DFT results

- amorphous Si48Ta31Al12Ti9 oxide: r²SCAN (remark: a learned potential made the glass) computed band gap including tail states 3.493 eV